Simulation summary

Within PET-OMat-S (machine-learned potential), Y3Cd4Al2 (C2/m) (remark: without LO-TO splitting) is found to have an ω<sub>max</sub>(Γ) of 258 cm-1.